compound  system  functional  remark  result
PH3* ⟶ PH2* + H* at the Ni-terminated (100) facet of δ-phase Ni2Si (lattice constants b < a < c)  -  harmonic transition-state theory on RPBE//rev-vdW-DF2  -  log10(kf/s⁻¹) at 200 °C 10.1; log10(kf/s⁻¹) at 300 °C 10.5; log10(kf/s⁻¹) at 400 °C 10.7; log10 of the reverse rate coefficient in s⁻¹ per surface site at 300 °C, for unit coverages of the reacting species 8.5; log10 of the reactive sticking coefficient at 300 °C 0.0
reaction Ru(Me-amd)(CO)2* → Ru(CO)2* + Me-amd* on Ru/Si-terminated CsCl-type RuSi(110)  Me-amd: N,N'-dimethylacetamidinate  harmonic transition-state theory on RPBE//rev-vdW-DF2  the saddle has no imaginary mode on a rigid slab; the surface itself rearranges  log10(kf/s⁻¹) at 200 °C 9.5; log10(kf/s⁻¹) at 300 °C 10.2; log10(kf/s⁻¹) at 400 °C 10.7; log10 of the reverse rate coefficient in s⁻¹ per surface site at 300 °C, for unit coverages of the reacting species 8.6
reaction SiHN(CH3)2* → N(CH3)2* + SiH* on Si/Ti-terminated C54-TiSi2(131) (axes a < b < c)  -  harmonic transition-state theory on RPBE//rev-vdW-DF2  -  log10(kf/s⁻¹) at 200 °C 11.1; log10(kf/s⁻¹) at 300 °C 11.5; log10(kf/s⁻¹) at 400 °C 11.8; log10 of the reverse rate coefficient in s⁻¹ per surface site at 300 °C, for unit coverages of the reacting species 9.4
the reaction Ru(Me-amd)2(CO)2* → Ru(Me-amd)2(CO)* + CO* on Ru(0001) precovered with 5.0 H per nm²  1.59 nm² cell, Me-amd: N,N'-dimethylacetamidinate  harmonic transition-state theory on RPBE//rev-vdW-DF2  the search may have missed a lower arrangement of the layer; may be too fast, as any rise to the separated fragments isn't counted  log10(kf/s⁻¹) at 200 °C 5.6; log10(kf/s⁻¹) at 300 °C 6.8; log10(kf/s⁻¹) at 400 °C 7.6; decadic logarithm of the reactive sticking coefficient at 300 °C in the absence of blocking by the layer -16.5
formation of Mo(NH)(CO)2* and CO* from Mo(NH)(CO)3* on the Mo/N-terminated (001) facet of β-phase Mo2N  -  harmonic transition-state theory on r2SCAN+rVV10//rev-vdW-DF2  the same calculation in rev-vdW-DF2 missed its lab check on barriers; only an estimate, as no saddle converged  log10(kf/s⁻¹) at 200 °C 8.4; log10(kf/s⁻¹) at 300 °C 9.2; log10(kf/s⁻¹) at 400 °C 9.7; log10 of the reverse rate coefficient in s⁻¹ per surface site at 300 °C, for unit coverages of the reacting species 7.3
AlH(CH3)2I(a) → AlH(CH3)I(a) + CH3(a), θ-CuAl2(001), Al termination  -  harmonic transition-state theory on rev-vdW-DF2  this method missed its lab check on barriers  log10(kf/s⁻¹) at 200 °C 5.0; log10(kf/s⁻¹) at 300 °C 6.1; log10(kf/s⁻¹) at 400 °C 6.9; log10 of the reverse rate coefficient in s⁻¹ per surface site at 300 °C, for unit coverages of the reacting species 4.3
the reaction Pt(CH3)2(CO)* → Pt(CH3)2* + CO* on Si-terminated PtSi(011) (axes b < a < c)  -  harmonic transition-state theory on rev-vdW-DF2  this method missed its lab check on barriers  log10(kf/s⁻¹) at 200 °C 9.1; log10(kf/s⁻¹) at 300 °C 9.7; log10(kf/s⁻¹) at 400 °C 10.2
reaction Rh(EtCp)(chd)* + O* → Rh(cyclo[C(CHCH3)CHCHCHCH])(chd)* + OH* on Rh(111)  chd: 1,3-cyclohexadiene  harmonic transition-state theory on optB88-vdW//rev-vdW-DF2  the same calculation in rev-vdW-DF2 missed its lab check on barriers  log10 k_fwd (s⁻¹ per site, unit coverages) at 200 °C 2.8; log10 k_fwd (s⁻¹ per site, unit coverages) at 300 °C 4.6; log10 k_fwd (s⁻¹ per site, unit coverages) at 400 °C 5.9; log10 of the reverse rate coefficient in s⁻¹ per surface site at 300 °C, for unit coverages of the reacting species -10.4
SiF2I2(ads) → SiF2I(ads) + I(ads) on Si-terminated IrSi(011) (axes b < a < c)  -  harmonic transition-state theory on RPBE//rev-vdW-DF2  the reactant is unbound in this method, so this means little  log10(kf/s⁻¹) at 200 °C 11.1; log10(kf/s⁻¹) at 300 °C 11.5; log10(kf/s⁻¹) at 400 °C 11.7
formation of Al(CH3CH(CH2)CH3)* and Br* from Al(CH3CH(CH2)CH3)Br* on the Al3Sc(111) surface terminated by aluminum and scandium  -  harmonic transition-state theory on rev-vdW-DF2  this method missed its lab check on barriers  log10(kf/s⁻¹) at 200 °C 11.4; log10(kf/s⁻¹) at 300 °C 11.6; log10(kf/s⁻¹) at 400 °C 11.7; log10 of the reverse rate coefficient in s⁻¹ per surface site at 300 °C, for unit coverages of the reacting species 11.2
elementary step CH2CH* + * → CH2* + CH* on Pt(111)  -  harmonic transition-state theory on optB88-vdW//rev-vdW-DF2  the same calculation in rev-vdW-DF2 missed its lab check on barriers  log10(kf/s⁻¹) at 200 °C -3.1; log10(kf/s⁻¹) at 300 °C -0.2; log10(kf/s⁻¹) at 400 °C 1.8; log10 of the reverse rate coefficient in s⁻¹ per surface site at 300 °C, for unit coverages of the reacting species -0.9
reaction Ti(HN(CH3)2)Cp(NH)* → TiCp(NH)* + HN(CH3)2* on N/Ti-terminated TiN(100)  -  harmonic transition-state theory on r2SCAN+rVV10//rev-vdW-DF2  the same calculation in rev-vdW-DF2 missed its lab check on barriers; no saddle, as the path falls straight to the products  log10(kf/s⁻¹) at 200 °C 11.9; log10(kf/s⁻¹) at 300 °C 12.2; log10(kf/s⁻¹) at 400 °C 12.4; log10 of the reverse rate coefficient in s⁻¹ per surface site at 300 °C, for unit coverages of the reacting species 8.6
SiHBr* → SiBr* + H* on the Si-terminated TaSi2(10-12) surface  -  harmonic transition-state theory on RPBE//rev-vdW-DF2  the surface itself rearranges  log10(kf/s⁻¹) at 200 °C 13.0; log10(kf/s⁻¹) at 300 °C 13.0; log10(kf/s⁻¹) at 400 °C 13.1
the reaction CH2COH* → CHCOH* + H* on Ni(111)  -  harmonic transition-state theory on RPBE//rev-vdW-DF2  the saddle is mainly another motion than the bond's breaking  log10(kf/s⁻¹) at 200 °C 10.2; log10(kf/s⁻¹) at 300 °C 10.7; log10(kf/s⁻¹) at 400 °C 11.0; log10 of the reverse rate coefficient in s⁻¹ per surface site at 300 °C, for unit coverages of the reacting species 5.3
surface reaction CHCHCHCH(CH)O* + O* ⟶ CHCHCHCH(C)O* + OH* on the Mo(111) slab  -  harmonic transition-state theory on rev-vdW-DF2  this method missed its lab check on barriers  log10 k_fwd (s⁻¹ per site, unit coverages) at 200 °C 3.1; log10 k_fwd (s⁻¹ per site, unit coverages) at 300 °C 4.9; log10 k_fwd (s⁻¹ per site, unit coverages) at 400 °C 6.1; log10 of the reverse rate coefficient in s⁻¹ per surface site at 300 °C, for unit coverages of the reacting species 4.5
H2* + Cl* → HCl* + H* on tetragonal MoSi2 (112), Si-terminated surface  -  harmonic transition-state theory on optB88-vdW//rev-vdW-DF2  the same calculation in rev-vdW-DF2 missed its lab check on barriers  log10 k_fwd (s⁻¹ per site, unit coverages) at 200 °C -2.9; log10 k_fwd (s⁻¹ per site, unit coverages) at 300 °C -0.8; log10 k_fwd (s⁻¹ per site, unit coverages) at 400 °C 0.7; log10 of the reverse rate coefficient in s⁻¹ per surface site at 300 °C, for unit coverages of the reacting species 8.4
Rh(C2H5)(CO)2* → Rh(C2H4)(CO)2* + H* on Al/Rh-terminated RhAl(110)  -  harmonic transition-state theory on r2SCAN+rVV10//rev-vdW-DF2  the same calculation in rev-vdW-DF2 missed its lab check on barriers; the barrier may be too low, as DFT didn't follow the whole path  log10(kf/s⁻¹) at 200 °C 10.2; log10(kf/s⁻¹) at 300 °C 10.6; log10(kf/s⁻¹) at 400 °C 10.9; log10 of the reverse rate coefficient in s⁻¹ per surface site at 300 °C, for unit coverages of the reacting species 3.9
Al(CH3)3Cl + RuCl(CO)3 → Ru(CH3)Cl(CO)3 + Al(CH3)2Cl reaction with all species adsorbed on Al-terminated RuAl(100)  -  harmonic transition-state theory on optB88-vdW//rev-vdW-DF2  the same calculation in rev-vdW-DF2 missed its lab check on barriers; an adsorbate has partly split  log10 k_fwd (s⁻¹ per site, unit coverages) at 200 °C 0.8; log10 k_fwd (s⁻¹ per site, unit coverages) at 300 °C 3.0; log10 k_fwd (s⁻¹ per site, unit coverages) at 400 °C 4.6
the reaction SiF3I* → SiF2I* + F* on Si-terminated MnP-type RhSi(011) (axes b < a < c)  -  harmonic transition-state theory on RPBE//rev-vdW-DF2  further bonds break past the saddle; the reactant is unbound in this method, so this means little  log10(kf/s⁻¹) at 200 °C 2.5; log10(kf/s⁻¹) at 300 °C 4.2; log10(kf/s⁻¹) at 400 °C 5.4
the reaction Ir(acac)2* + H* → Ir(acac)* + Hacac* on Ir(211)  Hacac: acetylacetone (enol), acac: acetylacetonate  harmonic transition-state theory on optB88-vdW//rev-vdW-DF2  the same calculation in rev-vdW-DF2 missed its lab check on barriers; the path may rise further; a lower path, on which other bonds change too, may exist; the barrier may be far too high, as the path may not begin at the reactant's lowest pose; only an estimate, as no saddle converged  log10 k_fwd (s⁻¹ per site, unit coverages) at 200 °C -9.0; log10 k_fwd (s⁻¹ per site, unit coverages) at 300 °C -5.3; log10 k_fwd (s⁻¹ per site, unit coverages) at 400 °C -2.7; log10 of the reverse rate coefficient in s⁻¹ per surface site at 300 °C, for unit coverages of the reacting species -2.5
MoF3* → MoF2* + F* on the Si-terminated Mo3Si(110) surface  -  harmonic transition-state theory on r2SCAN+rVV10//rev-vdW-DF2  the same calculation in rev-vdW-DF2 missed its lab check on barriers; further bonds break past the saddle  log10(kf/s⁻¹) at 200 °C 12.6; log10(kf/s⁻¹) at 300 °C 12.8; log10(kf/s⁻¹) at 400 °C 12.9; log10 of the reverse rate coefficient in s⁻¹ per surface site at 300 °C, for unit coverages of the reacting species 12.0
the reaction H2* + O* → OH* + H* on Si-terminated tetragonal WSi2(112)  -  harmonic transition-state theory on rev-vdW-DF2  this method missed its lab check on barriers; the surface itself rearranges  log10 k_fwd (s⁻¹ per site, unit coverages) at 200 °C 2.0; log10 k_fwd (s⁻¹ per site, unit coverages) at 300 °C 3.2; log10 k_fwd (s⁻¹ per site, unit coverages) at 400 °C 4.1; log10 of the reverse rate coefficient in s⁻¹ per surface site at 300 °C, for unit coverages of the reacting species -1.3
the reaction Mo(N(CH3)2)* + H* → Mo* + HN(CH3)2* on Si-terminated Mo5Si3(110)  -  harmonic transition-state theory on r2SCAN+rVV10//rev-vdW-DF2  the same calculation in rev-vdW-DF2 missed its lab check on barriers; only an estimate, as no saddle converged  log10 k_fwd (s⁻¹ per site, unit coverages) at 200 °C -5.7; log10 k_fwd (s⁻¹ per site, unit coverages) at 300 °C -2.4; log10 k_fwd (s⁻¹ per site, unit coverages) at 400 °C 0.0; log10 of the reverse rate coefficient in s⁻¹ per surface site at 300 °C, for unit coverages of the reacting species 10.5
reaction Ni(dmap)2* → Ni(CH3N(CH3)CH2C(CH3)O)(dmap)* + H* on Al/Ni-terminated NiAl(110)  dmap: 1-dimethylamino-2-propoxide  harmonic transition-state theory on RPBE//rev-vdW-DF2  -  log10(kf/s⁻¹) at 200 °C -4.0; log10(kf/s⁻¹) at 300 °C -1.0; log10(kf/s⁻¹) at 400 °C 1.0; log10 of the reverse rate coefficient in s⁻¹ per surface site at 300 °C, for unit coverages of the reacting species 0.1; log10 of the reactive sticking coefficient at 300 °C -16.7